At the PBEsol level, tetragonal ordered Na$_{0.5}$Li$_{0.5}$ScSe$_{2}$ (I$\bar{4}$, tetragonal) shows an energy of formation of -1.36 eV per atom.
According to LDA, cubic Cd$_{2}$ScZn (F$\bar{4}$3m, cubic) has an energy of formation of -0.27 eV per atom.
According to HSE06, cubic K$_{2}$SF$_{6}$ (Fm$\bar{3}$m, cubic) has an energy of formation of -2.09 eV per atom.
According to AM05, orthorhombic TiTaSi$_{2}$ (Immm, orthorhombic) (remark: doubtful: it includes the strain energy of another functional's geometry) has an energy of formation of -0.51 eV per atom.
According to PBEsol, V2TiO5 (Cmcm) has an energy of formation of -2.58 eV per atom.
At the PET-OMat-S (machine-learned potential) level, tetragonal Ti$_{4}$NbCo$_{3}$ (P4/mmm, tetragonal) shows an energy of formation of -0.29 eV per atom.
At the LDA+SOC level, rhombohedral FrKCl$_{2}$ (R$\bar{3}$m, rhombohedral) shows an energy of formation of -2.06 eV per atom.
At the r²SCAN level, orthorhombic MgZn$_{2}$O$_{3}$ (Immm, orthorhombic) shows an energy of formation of -2.01 eV per atom.